Formula & Space group & System & Method & Remark & Result \\
\hline
Au3Ag7In2 & P3m1 & neutral In vacancy (next to 3 Ag, 3 Au and 6 In), 48-atom cell, from the pure elements & GGA-PBEsol & doubtful & formation energy -0.2 eV \\
Hf$_{2}$CN & No. 160 & $\mathrm{Va_{N}}^{×}$ center, calculated in a cell of 28 atoms & GGA-PBEsol & - & N(E) within ~0.4 eV of E$_{F}$ 0.400 states/eV per atom \\
CaZn$_{2}$TeO$_{6}$ & No. 146 & $\mathrm{F_{O}}$ center (site 1 of 2), substitution level 1/24 & HSE & - & energy of substitution -0.4 eV \\
Zr$_{3}$CN$_{2}$ & No. 187 & $\mathrm{Va_{C}}^{×}$ center, relative to the pure elements, supercell of 36 atoms & r²SCAN & - & formation energy 1.1 eV \\
In$_{4}$PAsSb$_{2}$ & No. 115 & $\mathrm{In_{Sb}}^{×}$ center, relative to the pure elements, supercell of 32 atoms & HSE & doubtful: it includes the strain energy of another functional's geometry & formation energy 1.8 eV \\
SrSiO$_{3}$ & No. 221 & $\mathrm{Zn_{Si}}$ center, substitution level 1/8 & r²SCAN & - & lattice constant a 3.713 Å; average distance from the dopant site to its 6 nearest neighbors 2.047 Å; relative change in mean atomic volume 4.603 % \\
NbPd(101) surface & No. 123 & 13.8 Å thin film & HSE & - & vacuum work function 4.6 eV \\
AgHg$_{2}$AlSe$_{4}$(100) surface & No. 121 & 12.0 Å thin film & HSE & - & calculated lowest direct band-gap energy E$_{dir}$ 1.866 eV \\
AuAl & No. 162 & $\mathrm{Tl_{Al}}$ center, substitution level 1/18 & GGA-PBEsol & - & N(E) within ~0.4 eV of E$_{F}$ 0.218 states/eV per atom \\
Ca2GdO3 & C2/m & Hf substituting for Ca, 1 in 8 & GGA-PBEsol & - & lattice constant a 5.809 Å; b 3.350 Å; unit cell dimension c 8.267 Å; average distance from the dopant site to its 6 nearest neighbors 2.213 Å; relative change in mean atomic volume -2.164 % \\
Ni$_{2}$ZnSn$_{2}$Pb$_{2}$ & No. 8 & - & r²SCAN & - & mean atomic volume 21 Å³ per atom \\
Sc$_{3}$GaAl$_{4}$N$_{8}$ & No. 8 & $\mathrm{Va_{N}}^{×}$ center (site 2 of 8), calculated in a cell of 32 atoms & DD-r²SCANH & doubtful: the run may have ended in a false, metastable or unconverged electronic or spin state & calculated largest E$_{g}$ near the Fermi energy 1.417 eV; total spin magnetic moment of the cell 0.000 μB; largest local spin magnetic moment μ$_{spin}$ 0.000 μB \\
Ni8Pd2AlGa5 & I4/mmm & - & r²SCAN & - & N(E) within ~0.4 eV of E$_{F}$ 0.413 states/eV per atom; Ni$_{4}$PdAl$_{3}$–Ni$_{4}$PdGa$_{3}$ mixing energy (P4/mmm endmembers as reference) -3.025 meV per atom \\
AgPbAsS3 & P21/c & (001) surface, 3.6 Å film & HISS+SOC & doubtful: it includes the strain energy of another functional's geometry & specific surface energy 0.2 J/m^2 \\
CdInSbSe & No. 160 & - & HSEsol & - & calculated lowest direct band-gap energy E$_{dir}$ 0.297 eV \\
Ca$_{2}$Pd$_{2}$Bi & No. 127 & - & GGA-PBEsol & - & frequency of the lowest Γ-point optical mode (negative values denote imaginary frequencies) 38.28 cm-1 \\